First-principles data

crystal & symmetry & functional & result \\
\hline
tetragonal CuZr$_{2}$ & - & DFT (r2SCAN) & u$_{rms}$,∥c(Zr, 298 K) 0.085 Å; rms displacement of Zr perpendicular to c at 298 K 0.079 Å; u$_{rms}$,∥c(Cu, 298 K) 0.129 Å; rms displacement of Cu perpendicular to c at 298 K 0.136 Å \\
BaPtGeO6 & P312 & DFT (r2SCAN) & u$_{rms}$,∥c(O, 298 K) 0.097 Å; rms displacement of O perpendicular to c at 298 K 0.093 Å \\
Hf$_{3}$BN$_{2}$ & #71 & DFT (r2SCAN) & rms displacement of N along the a axis at 298 K 0.062 Å; r.m.s. amplitude of vibration of nitrogen parallel to the b axis at 298 K 0.060 Å; u$_{rms}$,∥c(N, 298 K) 0.060 Å \\
Ba3Cr2WO9 & P63/mmc & r2SCAN+U & u$_{rms}$,∥c(Ba, 298 K) 0.079 Å; rms displacement of Ba perpendicular to c at 298 K 0.073 Å; u$_{rms}$,∥c(Cr, 298 K) 0.055 Å; rms displacement of Cr perpendicular to c at 298 K 0.058 Å; u$_{rms}$,∥c(W, 298 K) 0.049 Å; rms displacement of W perpendicular to c at 298 K 0.051 Å \\